Calculated properties

Mg₂AsP₃ [C2] was studied in HSE, where its theoretical smallest direct gap equals 1.821 eV.

In2AlGa3Sb6 [P1] was studied in HSE, where its theoretical smallest direct gap equals 0.726 eV and its hole mass (harmonic mean over directions) equals 0.092 m_e.